Simulation summary

Co₂HfSi₂ [I4/mmm, No. 139] was studied in MACE-MPA-0 (machine-learned potential), where its enthalpy of formation equals -0.76 eV atom⁻¹. Within DFT-r2SCAN, AlSb [P4₂/mnm, No. 136] is found to have an enthalpy of formation of -0.18 eV atom⁻¹. In the lab, AlSb (zincblende, F-43m) shows a formation enthalpy of -50.2 kJ/mol (300 K). γ-MoC [P-6m2, No. 187] was studied in DFT-HSE06 (remark: doubtful: it includes the strain energy of another functional's geometry), where its enthalpy of formation equals -0.18 eV atom⁻¹. In the lab, MoC (P-6m2) shows a formation enthalpy of -8.4 kJ/mol (simple hexagonal, 298 K). CaPbCu₄O₆ [P2₁/m, No. 11] (superlattice with 2/2 periodicity) was studied in SevenNet-l3i5 (machine-learned potential), where its enthalpy of formation equals -1.02 eV atom⁻¹. BaPd₂Ga [R-3m, No. 166] was studied in optPBE-vdW (remark: doubtful: it includes the strain energy of another functional's geometry), where its enthalpy of formation equals -0.69 eV atom⁻¹. NaLaNiCuAs₂ [P-6m2, No. 187] (superlattice with 2/2 periodicity) was studied in SevenNet-l3i5 (machine-learned potential), where its enthalpy of formation equals -0.64 eV atom⁻¹. Within MS-B86bl, ordered Ti₃Te₀.₅S₀.₅ [Amm2, No. 38] (superlattice with 1/1 periodicity) (remark: doubtful: it includes the strain energy of another functional's geometry) is found to have an enthalpy of formation of -0.56 eV atom⁻¹. Within DFT-PBEsol, Ti₃V₃MoFe [R3, No. 146] (superlattice with 1/1 periodicity) is found to have an enthalpy of formation of 0.00 eV atom⁻¹.